Relaxed structures from a DFT study of Be on Ga's site next to N on As's site in GaAs (F-43m)

They can include metastable forms, forms that only their symmetry keeps from distorting, and reference structures, such as a clean host or a free molecule. Many lattices were held, and may come from another functional. Learned potentials proposed many of the starting structures, and made any amorphous part.

A supercell with the defect (31 As, 1 Be, 31 Ga and 1 N atoms, charge -1), relaxed in r2SCAN:
64
Lattice="0 0 -11.3358 11.3362 0 0 0 -11.3362 0" pbc="T T T"
As 1.403 -10.002 -10.001
As 1.4 -4.188 -9.994
As 4.166 -1.424 -10.005
As 9.983 -1.424 -9.986
As 7.08 -9.932 -9.925
As 4.238 -7.087 -9.932
As 9.926 -7.08 -9.927
As 7.088 -4.242 -9.93
Ga 0 -8.531 -8.529
Ga 5.664 -8.498 -8.506
Ga 8.505 -5.658 -8.496
Ga 2.823 -5.634 -8.534
Ga 0.005 -2.826 -8.504
Ga 5.638 -2.823 -8.532
Ga 2.82 -0.008 -8.519
Ga 8.534 -0.002 -8.527
As 4.244 -9.932 -7.09
As 9.935 -9.935 -7.069
As 1.409 -7.07 -7.07
As 7.088 -7.085 -7.082
As 4.24 -4.242 -7.082
As 9.933 -4.241 -7.069
As 1.42 -1.418 -7.068
As 7.105 -1.428 -7.065
Ga 8.511 -8.494 -5.659
Ga 5.674 -5.657 -5.665
Ga 2.833 -8.532 -5.641
Ga 0.034 -5.583 -5.584
Ga 2.803 -2.866 -5.621
Ga 8.588 -2.804 -5.582
Ga 5.643 -0.001 -5.636
Ga 11.305 -0.044 -5.611
As 1.416 -9.988 -4.189
As 7.101 -9.935 -4.235
As 4.243 -7.079 -4.245
As 9.934 -7.067 -4.236
As 7.101 -4.24 -4.237
As 4.184 -1.423 -4.187
As 1.338 -4.076 -4.087
As 10.098 -1.521 -4.072
Ga 2.795 -5.624 -2.878
Ga 8.559 -0.044 -2.866
Ga 0.006 -8.51 -2.828
Ga 5.641 -8.531 -2.834
Ga 8.585 -5.583 -2.8
Ga 5.666 -2.826 -2.829
Ga 2.585 -0.25 -2.632
Be 0.348 -2.512 -2.486
As 10.083 -4.076 -1.496
N 1.362 -1.464 -1.471
As 4.17 -10.001 -1.431
As 9.981 -9.989 -1.418
As 1.415 -7.068 -1.419
As 7.1 -7.07 -1.425
As 4.176 -4.188 -1.434
As 7.102 -1.418 -1.414
Ga 2.584 -2.63 -0.25
Ga 0.201 -0.25 -0.249
Ga 2.821 -8.519 -0.014
Ga 8.53 -8.533 -0.001
Ga 5.635 -5.634 -0.011
Ga 11.292 -5.624 -0.038
Ga 8.549 -2.866 -0.031
Ga 5.652 -0.008 -0.014

A supercell with the defect (31 As, 1 Be, 31 Ga and 1 N atoms, charge -1), relaxed in HSE06:
64
Lattice="0 0 -11.3358 11.3362 0 0 0 -11.3362 0" pbc="T T T"
As 1.401 -10.003 -10.004
As 1.402 -4.185 -9.996
As 4.165 -1.424 -10.006
As 9.985 -1.423 -9.989
As 7.082 -9.931 -9.926
As 4.238 -7.087 -9.931
As 9.926 -7.078 -9.929
As 7.088 -4.241 -9.931
Ga 0.001 -8.532 -8.531
Ga 5.665 -8.5 -8.505
Ga 8.505 -5.659 -8.497
Ga 2.824 -5.634 -8.535
Ga 0.004 -2.827 -8.504
Ga 5.638 -2.822 -8.532
Ga 2.821 -0.007 -8.518
Ga 8.536 -0.003 -8.528
As 4.244 -9.932 -7.089
As 9.934 -9.935 -7.07
As 1.409 -7.07 -7.069
As 7.087 -7.085 -7.083
As 4.239 -4.241 -7.081
As 9.932 -4.241 -7.069
As 1.419 -1.417 -7.069
As 7.106 -1.428 -7.064
Ga 8.51 -8.495 -5.66
Ga 5.673 -5.659 -5.664
Ga 2.832 -8.534 -5.639
Ga 0.035 -5.581 -5.582
Ga 2.8 -2.866 -5.62
Ga 8.592 -2.804 -5.579
Ga 5.642 -0.003 -5.635
Ga 11.303 -0.046 -5.611
As 1.415 -9.99 -4.188
As 7.1 -9.935 -4.236
As 4.241 -7.078 -4.244
As 9.933 -7.066 -4.237
As 7.101 -4.241 -4.238
As 4.18 -1.423 -4.186
As 1.333 -4.07 -4.081
As 10.105 -1.526 -4.066
Ga 2.792 -5.622 -2.877
Ga 8.56 -0.046 -2.868
Ga 0.005 -8.509 -2.829
Ga 5.639 -8.532 -2.832
Ga 8.589 -5.58 -2.798
Ga 5.665 -2.827 -2.829
Ga 2.579 -0.255 -2.63
Be 0.351 -2.511 -2.482
As 10.089 -4.07 -1.5
N 1.365 -1.461 -1.468
As 4.166 -10.003 -1.432
As 9.983 -9.991 -1.419
As 1.415 -7.068 -1.419
As 7.101 -7.07 -1.425
As 4.174 -4.186 -1.433
As 7.102 -1.417 -1.415
Ga 2.581 -2.628 -0.253
Ga 0.204 -0.255 -0.255
Ga 2.821 -8.519 -0.013
Ga 8.533 -8.534 -0.002
Ga 5.635 -5.634 -0.01
Ga 11.294 -5.621 -0.04
Ga 8.55 -2.866 -0.033
Ga 5.652 -0.007 -0.013

A supercell with the defect (31 As, 1 Be, 31 Ga and 1 N atoms, charge -1), relaxed in PBEsol:
64
Lattice="0 0 -11.3358 11.3362 0 0 0 -11.3362 0" pbc="T T T"
As 1.401 -10.003 -10.003
As 1.396 -4.183 -10.001
As 4.164 -1.423 -10.007
As 9.986 -1.423 -9.99
As 7.082 -9.933 -9.924
As 4.238 -7.086 -9.932
As 9.927 -7.078 -9.93
As 7.088 -4.24 -9.933
Ga 0.001 -8.531 -8.53
Ga 5.664 -8.5 -8.505
Ga 8.503 -5.66 -8.5
Ga 2.821 -5.631 -8.537
Ga 0.004 -2.827 -8.503
Ga 5.638 -2.82 -8.531
Ga 2.821 -0.007 -8.517
Ga 8.537 -0.003 -8.527
As 4.245 -9.933 -7.088
As 9.937 -9.937 -7.067
As 1.407 -7.067 -7.068
As 7.087 -7.085 -7.083
As 4.237 -4.24 -7.082
As 9.931 -4.244 -7.071
As 1.419 -1.417 -7.067
As 7.109 -1.429 -7.061
Ga 8.51 -8.496 -5.66
Ga 5.671 -5.659 -5.667
Ga 2.832 -8.534 -5.638
Ga 0.033 -5.579 -5.58
Ga 2.8 -2.866 -5.618
Ga 8.593 -2.808 -5.578
Ga 11.301 -0.052 -5.605
Ga 5.642 -0.003 -5.632
As 1.417 -9.992 -4.187
As 7.103 -9.937 -4.233
As 4.24 -7.077 -4.244
As 9.934 -7.067 -4.236
As 7.1 -4.243 -4.238
As 4.18 -1.423 -4.183
As 1.324 -4.062 -4.078
As 10.114 -1.546 -4.057
Ga 2.788 -5.62 -2.882
Ga 8.565 -0.052 -2.869
Ga 0.006 -8.51 -2.828
Ga 5.64 -8.531 -2.833
Ga 8.59 -5.58 -2.8
Ga 5.667 -2.827 -2.829
Ga 2.58 -0.255 -2.625
Be 0.359 -2.515 -2.476
As 10.093 -4.062 -1.51
N 1.362 -1.46 -1.472
As 4.167 -10.002 -1.433
As 9.983 -9.993 -1.418
As 1.415 -7.067 -1.42
As 7.103 -7.067 -1.426
As 4.169 -4.183 -1.438
As 7.103 -1.417 -1.415
Ga 2.58 -2.622 -0.255
Ga 0.208 -0.255 -0.254
Ga 2.822 -8.518 -0.012
Ga 8.532 -8.535 -0.001
Ga 5.633 -5.631 -0.013
Ga 11.289 -5.62 -0.046
Ga 8.552 -2.866 -0.034
Ga 5.653 -0.006 -0.014

A supercell with the defect (31 As, 1 Be, 31 Ga and 1 N atoms, charge -1), relaxed in RPBE:
64
Lattice="0 0 -11.3358 11.3362 0 0 0 -11.3362 0" pbc="T T T"
As 1.395 -10.003 -10.005
As 1.4 -4.188 -9.997
As 4.161 -1.427 -10.009
As 9.984 -1.42 -9.986
As 7.078 -9.933 -9.923
As 4.238 -7.087 -9.932
As 9.925 -7.077 -9.93
As 7.089 -4.24 -9.933
Ga 0.003 -8.529 -8.529
Ga 5.664 -8.498 -8.506
Ga 8.503 -5.658 -8.498
Ga 2.82 -5.633 -8.536
Ga 0.005 -2.828 -8.502
Ga 5.638 -2.816 -8.532
Ga 2.819 -0.006 -8.52
Ga 8.535 -0.004 -8.526
As 4.246 -9.933 -7.092
As 9.937 -9.937 -7.065
As 1.407 -7.065 -7.064
As 7.087 -7.085 -7.083
As 4.237 -4.239 -7.081
As 9.932 -4.244 -7.068
As 1.42 -1.416 -7.066
As 7.111 -1.431 -7.058
Ga 8.511 -8.495 -5.659
Ga 5.672 -5.657 -5.668
Ga 2.832 -8.535 -5.641
Ga 0.039 -5.574 -5.574
Ga 2.798 -2.867 -5.616
Ga 8.598 -2.805 -5.572
Ga 11.298 -0.055 -5.602
Ga 5.644 -0.003 -5.635
As 1.418 -9.99 -4.19
As 7.105 -9.937 -4.233
As 4.24 -7.076 -4.247
As 9.934 -7.065 -4.236
As 7.101 -4.243 -4.237
As 4.184 -1.42 -4.186
As 1.315 -4.05 -4.065
As 10.126 -1.557 -4.044
Ga 2.786 -5.619 -2.884
Ga 8.568 -0.055 -2.872
Ga 0.006 -8.509 -2.828
Ga 5.641 -8.529 -2.831
Ga 8.596 -5.574 -2.795
Ga 5.668 -2.827 -2.828
Ga 2.579 -0.255 -2.636
Be 0.349 -2.524 -2.485
As 10.105 -4.05 -1.519
N 1.352 -1.474 -1.482
As 4.165 -10.003 -1.44
As 9.979 -9.991 -1.416
As 1.415 -7.066 -1.419
As 7.106 -7.065 -1.427
As 4.172 -4.188 -1.434
As 7.104 -1.416 -1.414
Ga 2.58 -2.633 -0.254
Ga 0.198 -0.255 -0.255
Ga 2.821 -8.52 -0.013
Ga 8.529 -8.535 -0.002
Ga 5.634 -5.633 -0.014
Ga 11.286 -5.619 -0.048
Ga 8.554 -2.867 -0.036
Ga 5.65 -0.005 -0.015
